Computed values

θ-CuAl2 with Ti substituted on Al sites at the (101)[010] symmetric tilt grain boundary, X_Al substitutional at the GB, distance to GB plane 2.4 Å, one X atom per 0.92 nm² by r²SCAN (remark: not checked against measurements; a lower structure of the clean boundary exists) => solute segregation energy, referenced to a substitutional site in bulk CuAl2 (negative values favour segregation) -0.09 eV